{"compound": "intermetallic MgY2Ag5", "space_group": "I4/mmm", "system": "neutral Ag_Mg defect, 32 atoms per supercell", "method": "GGA-PBEsol", "DOS near EF (about ±0.4 eV) [states/eV per atom]": 0.538}
{"compound": "Na2InRhO4 (sodium indium rhodium oxide)", "space_group": "P2/m", "system": "Mg_Na defect (site 1 of 2), 1 of 8 replaced", "method": "r2SCAN+rVV10", "net magnetic moment of the simulation cell (spin only) [Bohr magnetons]": 1, "largest local spin magnetic moment μ_spin [Bohr magnetons]": 0.718}
{"compound": "Sn4PtSe10 (tin platinum selenide)", "space_group": "P-3m1", "system": "neutral Pt_Sn defect (site 1 of 2), 45-atom host supercell, chemical potentials taken from the elemental phases", "method": "r2SCAN+rVV10", "ΔEf [eV]": -0.3}
{"compound": "Ag1 S1 Se1 Y1", "space_group": "R-3m", "method": "HSE", "ΔEf [eV/atom]": -1.5}
{"compound": "ordered Ga0.75Al0.25P0.25Sb0.75(11-20) surface", "space_group": "P3m1", "system": "film 8.4 angstroms in thickness", "method": "GGA-PBEsol", "surface energy [J/m^2]": 0.5}
{"compound": "ordered Ta1.5Nb0.5MnRu3", "space_group": "I4mm", "method": "AM05", "remark": "doubtful: it includes the strain energy of another functional's geometry", "mixing enthalpy with respect to P4/mmm Ta2MnRu3 and P4/mmm Nb2MnRu3 [meV/atom]": -0.045}
{"compound": "Cl1 N1 U1", "space_group": "P4/nmm", "method": "GGA-PBEsol", "net magnetic moment μ [μB/atom]": 0.7}
{"compound": "As1 Cd1 Cs2 H1(010) surface", "space_group": "P21/m", "system": "film 4.5 angstroms in thickness", "method": "TASK", "E_vac − E_VBM [eV]": 2.5}